Simulation summary

The (001) surface of alpha-cristobalite GeO2 in P41212 (9.1 Å film) was studied in HSE03, where its electron affinity equals 5.70 eV.
In the lab, SnO2 (P42/mnm) shows an electron affinity of 4.8 eV. The (0001) surface plane of tin dioxide in P3₁21 (t_film = 8.3 Å) was studied in DFT-PBE, where its electron affinity equals 5.97 eV.
The (100) surface plane of Hg₂SeTe₂Zn in I4̄m2 (t_film = 9.0 Å) was studied in DFT (LDA), where its electron affinity equals 4.53 eV.
Within DFT-HSE06, a 2D form of BiSbSe₃ in R3m (3 monolayers) (remark: doubtful) is found to have an electron affinity of 5.14 eV.
The (100) surface plane of GeSi₃Sn₂ in Imm2 (hydrogen-terminated film, 8.2 Å thick) was studied in DFT-PBEsol, where its electron affinity equals 3.69 eV.
Within DFT (LDA), the (111) surface plane of germanium (hydrogen-terminated film, 9.8 Å thick) is found to have an electron affinity of 4.11 eV.
Within DFT (LDA), the (001) surface plane of gamma-stannous fluoride in P4₁2₁2 (t_film = 8.2 Å) is found to have an electron affinity of 2.50 eV.
A 2D form of Ga₃Ge₄Te₄Tl in Cm (layer number N = 1) was studied in PBE0+D3(BJ) (remark: doubtful), where its electron affinity equals 3.82 eV.